Compound, Space group, System, Method, Remark, Result
MnPdPtNi, "Pmmm, no. 47", -, DFT (LDA), -, density of states within about 0.2 eV of the Fermi level 1.087 states/eV per atom; spin polarisation near the Fermi level 7.50 %; largest spin moment on one atom 3.383 μB
RuCuAl2, "Cmme, no. 67", "+2.4% [100] uniaxial strain, lateral dimensions fixed", DFT (r2SCAN), -, "density of states within about 0.2 eV of the Fermi level 0.492 states/eV per atom; energy relative to the unstrained cell 8.185 meV/atom; uniaxial stress, positive in tension 7.966 GPa"
B2 CuPd, "Pm-3m, no. 221", biaxially strained by -1% in the (001) plane, AM05, doubtful, density of states within about 0.2 eV of the Fermi level 0.658 states/eV per atom
Ge2ZrNbO6, "P4/mmm, no. 123", -, DFT (LDA), -, density of states within about 0.2 eV of the Fermi level 0.359 states/eV per atom
Ti4Ru5Ni, "P4/mmm, no. 123", biaxially strained by -1.5% in the (110) plane, DFT (r2SCAN), -, density of states within about 0.2 eV of the Fermi level 0.487 states/eV per atom; spin polarisation near the Fermi level -14.24 %; largest spin moment on one atom 0.968 μB
Pd2Ni2GeSi3, Pm, -0.75% biaxial strain in the (001) plane, DFT (PBE), -, density of states within about 0.2 eV of the Fermi level 0.339 states/eV per atom
Zr3Sn, Fm-3m, +1.5% uniaxial strain along [111], PBE+SOC, -, density of states within about 0.2 eV of the Fermi level 1.461 states/eV per atom; mean Fermi velocity 2.173 10⁵ m/s
MgCuO2, P-6m2, +2% biaxial strain in the (0001) plane, PBEsol+U, -, "density of states within about 0.2 eV of the Fermi level 0.310 states/eV per atom; mean Fermi velocity 3.548 10⁵ m/s; mean in-plane stress, positive in tension 4.524 GPa"
Si2SeCTe5, "P3m1, no. 156", -, rev-vdW-DF2, doubtful, density of states within about 0.2 eV of the Fermi level 0.156 states/eV per atom
CuAl2, I4/mmm, +2.4% biaxial strain in the (001) plane, PW91, -, density of states within about 0.2 eV of the Fermi level 0.373 states/eV per atom; mean Fermi velocity 10.90 10⁵ m/s
TiSi, "Cmmm, no. 65", biaxially strained by -0.5% in the (010) plane, optB86b-vdW, -, "density of states within about 0.2 eV of the Fermi level 0.577 states/eV per atom; mean Fermi velocity 4.247 10⁵ m/s; energy relative to the unstrained cell 0.542 meV/atom; mean in-plane stress, positive in tension -0.900 GPa"
InAuO, "P4/mmm, no. 123", -, WC, -, density of states within about 0.2 eV of the Fermi level 0.340 states/eV per atom; mean Fermi velocity 6.293 10⁵ m/s
Be3SbBi, Pmm2, -, revPBE+D3(BJ), -, density of states within about 0.2 eV of the Fermi level 0.117 states/eV per atom
Zn2PI, "Cm, no. 8", using the Mn2PI cell parameters, DFT (PBE), -, density of states within about 0.2 eV of the Fermi level 0.198 states/eV per atom; mean Fermi velocity 4.044 10⁵ m/s
Fe2PtNi, Pmmm, -, WC, -, density of states within about 0.2 eV of the Fermi level 0.629 states/eV per atom; mean Fermi velocity 4.010 10⁵ m/s; spin polarisation near the Fermi level -37.83 %; largest spin moment on one atom 2.648 μB
AuMnC2O6, "R-3, no. 148", -, DFT (r2SCAN), -, density of states within about 0.2 eV of the Fermi level 0.346 states/eV per atom; spin polarisation near the Fermi level 100 %; largest spin moment on one atom 4.003 μB